We ran r²SCAN on ScRhAgAu (Pmmm) and found that its number of electrons in occupied 5d states per Au atom is 9.6 and its DOS-weighted average of E − EF over occupied Au 5d states is -5.35 eV.

When FrPaB2O6 (Pmn21, no. 31) is calculated with r2SCAN shifted to the HSE06 gap, the static index of refraction (electronic only) is 1.70, the ε_inf is 2.88, the real part of the complex refractive index at 589 nm is 1.72, the long-wavelength birefringence is 0.028, the birefringence at a wavelength of 589 nm is 0.030 and the Abbe coefficient is 45.

We ran r²SCAN on CuInO3 (R3m, no. 160) and found that its abs(CQ) for In is 181 MHz and its highest pure quadrupole resonance frequency of indium is 30.1 MHz.

We ran r²SCAN on Hf2Mn2Ga (P4/mbm, no. 127) and found that its avg. Bader charge (Hf) is 1.19 e, its avg. Bader charge (Mn) is -0.81 e and its avg. Bader charge (Ga) is -0.76 e.

We ran r²SCAN on La2RhAu3 (Pmm2, no. 25) and found that its number of electrons in occupied 5d states per Au atom is 9.6 and its DOS-weighted average of E − EF over occupied Au 5d states is -4.79 eV.

When WMo2NiB3 (Cmcm) is calculated with r²SCAN, the ρλ product along the least favorable axis is 16.1 ×10⁻¹⁶ Ω m².

We ran r2SCAN+rVV10 on Ca3AlSb3 (Cmce) and found that its volume is 30.2 Å^3/atom.

When Na6H5F (C2/m, no. 12) is calculated with r²SCAN, the calculated energy gap is 4.70 eV.